Computed values

RPBE predicts that bcc Mo Σ3 (111)[1-10] symmetric tilt grain boundary containing La solute (1 solute atom per 0.69 nm²) (remark: only its sign in r2SCAN was checked against measurements) has a Δ(2γ_int) per solute atom in the Rice-Wang model, solute in the as-cleaved position (negative = embrittling) of -1.17 eV.
r2SCAN predicts that interstitial B at the Σ5 (310)[001] symmetric tilt grain boundary in fluorite NiSi2 (one solute atom per 0.92 nm²) (remark: not checked against measurements; on the faces it's nearly two separate defects; the fracture surfaces are metastable; the cut leaves faces that lie above the crystal's plain ones) has a Δ(2γ_int) per solute atom in the Rice-Wang model, solute in the as-cleaved position (negative = embrittling) of 0.16 eV, a segregation-induced change in ideal work of fracture per unit area, solute staying at its as-cleaved site of 0.03 J/m2 and a free-surface segregation energy from an interstitial site in bulk NiSi2 (negative if bound), solute left where the cleavage finds it of -3.22 eV.
RPBE gives Na at the Cu/TiN coincidence phase boundary with (111) planes facing each other and N-terminated TiN (1 solute per 0.66 nm², 4:3 surface unit cell match, twist angle 30°, TiN strain -2.4% and -2.4%) (remark: the same calculation in r2SCAN missed its lab check; an idealized interface, with no sites tried inside the TiN; the two sides sheared, so it depends on the coverage) a free-surface minus interface segregation energy per solute atom (Rice-Wang, negative = embrittling), with the solute on the TiN fracture surface of -2.40 eV.
r2SCAN gives hafnium at the Σ9 (221)[1-10] symmetric tilt grain boundary in fcc copper (1 solute atom per 0.77 nm²) (remark: only its sign was checked against measurements) a Δ(2γ_int) per solute atom in the Rice-Wang model, solute in the as-cleaved position (negative = embrittling) of 0.62 eV and a segregation-induced change in ideal work of fracture per unit area, solute staying at its as-cleaved site of 0.13 J/m2.
r2SCAN predicts that Ar at the Mo(110)/TiN(001) coincidence interface (1 solute per 0.84 nm², 12:10 surface unit cell match, twist angle 26.2°, TiN strain -1.9% and -4.1%) (remark: this method missed its lab check; an idealized interface, with no sites tried inside the TiN; the fracture surfaces are metastable) has a free-surface minus interface segregation energy per solute atom (Rice-Wang, negative = embrittling), with the solute on the TiN fracture surface of -5.07 eV and a solute-induced change in the work of separation per unit area, with the solute left on the TiN fracture surface of -0.96 J/m2.